First-principles data

r2SCAN+D3(BJ) predicts that defect chalcopyrite HgGa2Te4 in I-4 has a calculated energy gap of 1.22 eV. r2SCAN predicts that wurtzite GeSi (+1.2% (0001) biaxial strain) has an elastic strain energy of 3.858 meV/atom and a mean in-plane stress (negative in compression) of 2.500 GPa.